## BeCd3S4 (space group I-42m)
hybrid DFT (HSE06) results
CBM effective mass: 0.21 m₀

## Mg2Cd3Te5 (space group R3m), ε_biax = +0.8% in the (0001) plane
DFT (PBEsol) results
CBM effective mass: 0.10 m₀

## P2O5 (space group P63/mmc)
PBEsol+D3(BJ) results
CBM effective mass: 0.55 m₀

## Pb4Sb6S13 (space group P1), at p = 1.5 GPa
SG4 results
CBM effective mass: 0.31 m₀

## CdSiN2 (space group I-42d), +2.4% biaxial strain in the (001) plane
hybrid DFT (HSE06) results
CBM effective mass: 0.33 m₀

## C14H8N2Se3 (space group Pca21), at p = 2 GPa
DFT (LDA) results
CBM effective mass: 2.63 m₀

## Sc3Ga2Al2N7 (space group R3m), +2.4% uniaxial strain along [11-20]
r²SCAN+D3(BJ)-ATM results
remark: doubtful
CBM effective mass: 0.46 m₀

## Y2MgSiO6 (space group R-3)
r²SCAN+rVV10 results
CBM effective mass: 1.20 m₀

## C4H16B5NO11 (space group P1)
HSE06+D3 results
CBM effective mass: 0.72 m₀

## Cs2GeCl3Br (space group I4mm), lattice fixed to that of Cs2SnCl3Br
DFT (PBEsol) results
CBM effective mass: 0.32 m₀

## Mo2TiS8 (space group P-3m1), lattice fixed to that of ZrMo2S8
DFT (LDA) results
remark: doubtful: the gap is so narrow that the bands may be inverted
CBM effective mass: 1.89 m₀

## C4H16Cl6N2Pt (space group Immm), at p = 8 GPa
rVV10 results
CBM effective mass: 0.78 m₀